1. amorphous In-Zn oxide (In:Zn = 5:1), In atom (bonded to 5 O and 1 H; to 5 O without the defect; 1.98 Å from the defect) at an O vacancy with one H 4.1 Å away (charge +1; as H on metal; the missing O was bonded to 4 In; the metals nearest to the vacant site are In at 2.2 Å, In at 2.3 Å, In at 2.5 Å, In at 2.7 Å and Zn at 2.9 Å): r²SCAN (remark: such values missed their lab check, which had only other elements; a learned potential made the glass; the sign means little, as η is near 1) ¹¹⁵In nuclear quadrupole coupling constant (C_Q) 228 MHz, EFG asymmetry parameter η 0.98
2. amorphous In-Ga-Zn-O (In:Ga:Zn = 2:1:2), In atom (bonded to 6 O; 3.91 Å from the defect) at an O vacancy holding two H (charge 0; as two H on metals; the missing O was bonded to 2 In and 1 Zn; nearest metals Zn at 2.0 Å, In at 2.1 Å, Zn at 2.9 Å, In at 3.1 Å and Zn at 3.4 Å): HSE06 on r2SCAN geometries (remark: such values missed their lab check, which had only other elements; a learned potential made the glass; includes a lasting rearrangement of the glass) ¹¹⁵In nuclear quadrupole coupling constant (C_Q) 350 MHz
3. amorphous In-Ga-Zn-O (In:Ga:Zn = 2:3:1), In atom (bonded to 4 O at 2.02 to 2.08 Å), quenched sample no. 7, free of defects: HSE06 on r2SCAN geometries (remark: such values missed their lab check, which had only other elements; a learned potential made the glass; the sign means little, as η is near 1) ¹¹⁵In nuclear quadrupole coupling constant (C_Q) -122 MHz
4. amorphous In-Ga oxide (In:Ga = 2:1), In atom (bonded to 5 O at 2.05 to 2.27 Å), defect-free, quenched sample 8: r²SCAN (remark: such values missed their lab check, which had only other elements; a learned potential made the glass) ¹¹⁵In nuclear quadrupole coupling constant (C_Q) -187 MHz, EFG asymmetry parameter η 0.89
5. amorphous In-Ga-Zn-O (In:Ga:Zn = 1:4:1), In atom (bonded to 5 O at 2.12 to 2.18 Å), quenched sample no. 5, free of defects: HSE06 on r2SCAN geometries (remark: such values missed their lab check, which had only other elements; a learned potential made the glass) ¹¹⁵In nuclear quadrupole coupling constant (C_Q) -198 MHz
6. amorphous In-Ga-Zn-O (In:Ga:Zn = 5:1:3), In atom (neighbours O at 2.10, 2.12, 2.20 and 2.22 Å; H at 1.83 Å; nearest metal In at 3.04 Å; 1.83 Å from the defect) at an O vacancy with one H 2.5 Å away (charge -1; as H on metal; the missing O was bonded to 3 In and 1 Zn; the metals nearest to the vacant site are In at 1.6 Å, In at 1.8 Å, Zn at 2.7 Å, In at 2.7 Å and In at 3.3 Å): HSE06 on r2SCAN geometries (remark: such values missed their lab check, which had only other elements; a learned potential made the glass; metals trap two of the electrons, and in HSE06 such forms are almost never as stable as charge +1) ¹¹⁵In nuclear quadrupole coupling constant (C_Q) 283 MHz, EFG asymmetry parameter η 0.62
7. amorphous In-Zn mixed oxide with a molar In-to-Zn ratio of 1:2, In atom (bonded to 5 O; 3.38 Å from the defect) at an O vacancy with one H 2.5 Å away (charge -1; as H on metal; the missing O was bonded to 1 In and 3 Zn; the metals nearest to the vacant site are In at 1.6 Å, Zn at 1.8 Å, Zn at 1.8 Å, Zn at 2.1 Å and In at 3.4 Å): HSE06 on r2SCAN geometries (remark: such values missed their lab check, which had only other elements; a learned potential made the glass; it may ionize in a larger cell; metals trap two of the electrons, and in HSE06 such forms are almost never as stable as charge +1) ¹¹⁵In nuclear quadrupole coupling constant (C_Q) -280 MHz
8. a-In2O3, In atom (bonded to 5 O at 2.09 to 2.22 Å), quenched sample no. 6, free of defects: r²SCAN (remark: such values missed their lab check, which had only other elements; a learned potential made the glass) ¹¹⁵In nuclear quadrupole coupling constant (C_Q) -124 MHz, EFG asymmetry parameter η 0.68
9. amorphous In-Ga mixed oxide with a molar In-to-Ga ratio of 3:1, In atom (bonded to 5 O at 2.08 to 2.19 Å), quenched sample no. 5, free of defects: HSE06 on r2SCAN geometries (remark: such values missed their lab check, which had only other elements; a learned potential made the glass) ¹¹⁵In nuclear quadrupole coupling constant (C_Q) 224 MHz
10. amorphous In-Ga-Zn-O (In:Ga:Zn = 2:1:3), In atom (bonded to 5 O; to 6 O without the defect; 3.33 Å from the defect) at interstitial H (charge +1; as a hydroxyl; nearest metals In at 2.6 Å, Ga at 2.6 Å, In at 2.7 Å, In at 3.1 Å and In at 3.2 Å): LAK on r2SCAN geometries (remark: such values missed their lab check, which had only other elements; a learned potential made the glass; includes a lasting rearrangement of the glass) ¹¹⁵In nuclear quadrupole coupling constant (C_Q) -361 MHz
11. amorphous In-Zn oxide (In:Zn = 1:3), In atom (bonded to 5 O at 2.08 to 2.24 Å), defect-free, quenched sample 5: r²SCAN (remark: such values missed their lab check, which had only other elements; a learned potential made the glass; the sign means little, as η is near 1) ¹¹⁵In nuclear quadrupole coupling constant (C_Q) -135 MHz, EFG asymmetry parameter η 0.95
12. amorphous In-Zn mixed oxide with a molar In-to-Zn ratio of 2:1, In atom (bonded to 5 O; 3.83 Å from the defect) at an O vacancy holding one H (charge +1; as H on metal; the missing O was bonded to 3 In; nearest metals In at 1.7 Å, In at 2.0 Å, In at 3.3 Å, Zn at 3.5 Å and In at 3.6 Å): HSE06 on r2SCAN geometries (remark: such values missed their lab check, which had only other elements; a learned potential made the glass; includes a lasting rearrangement of the glass) ¹¹⁵In nuclear quadrupole coupling constant (C_Q) -72 MHz
13. amorphous In-Ga mixed oxide with a molar In-to-Ga ratio of 1:1, In atom (bonded to 5 O; 2.22 Å from the defect) at an O vacancy (charge +2; the missing O was bonded to 4 In; nearest metals In at 2.1 Å, In at 2.2 Å, In at 2.2 Å, In at 2.2 Å and Ga at 3.4 Å): r²SCAN (remark: such values missed their lab check, which had only other elements; a learned potential made the glass) ¹¹⁵In nuclear quadrupole coupling constant (C_Q) 169 MHz, EFG asymmetry parameter η 0.63
14. a-InGaZnO4, In atom (neighbours O at 2.12, 2.12, 2.14 and 2.16 Å; H at 1.80 Å; nearest metal Zn at 2.98 Å; 1.8 Å from the defect) at interstitial H (charge -1; as H on metal; nearest metals In at 1.8 Å, In at 2.2 Å, Zn at 2.4 Å, Ga at 3.1 Å and Ga at 3.3 Å): HSE06 on r2SCAN geometries (remark: such values missed their lab check, which had only other elements; a learned potential made the glass; usually not the lowest form at this charge; includes a lasting rearrangement of the glass) ¹¹⁵In nuclear quadrupole coupling constant (C_Q) 345 MHz, EFG asymmetry parameter η 0.52
15. amorphous In-Ga-Zn oxide (In:Ga:Zn = 4:1:1), In atom (bonded to 6 O; 2.56 Å from the defect) at interstitial H (charge -1; as a hydroxyl; nearest metals In at 2.6 Å, In at 2.7 Å, In at 2.8 Å, Zn at 3.2 Å and In at 3.2 Å): HSE06 on r2SCAN geometries (remark: such values missed their lab check, which had only other elements; a learned potential made the glass; it may ionize in a larger cell; metals trap two of the electrons, and in HSE06 such forms are almost never as stable as charge +1) ¹¹⁵In nuclear quadrupole coupling constant (C_Q) -162 MHz
16. amorphous In-Ga-Zn-O (In:Ga:Zn = 4:2:3), In atom (bonded to 5 O; to 6 O without the defect; 2.45 Å from the defect) at an O vacancy with one H 2.2 Å away (charge -1; as H on metal; the missing O was bonded to 1 In, 1 Ga and 2 Zn; the metals nearest to the vacant site are Zn at 1.4 Å, Ga at 1.5 Å, Zn at 2.0 Å, In at 2.4 Å and Zn at 3.4 Å): r²SCAN (remark: such values missed their lab check, which had only other elements; a learned potential made the glass; it may ionize in a larger cell; metals trap two of the electrons, and in HSE06 such forms are almost never as stable as charge +1; the sign means little, as η is near 1) ¹¹⁵In nuclear quadrupole coupling constant (C_Q) 273 MHz, EFG asymmetry parameter η 0.98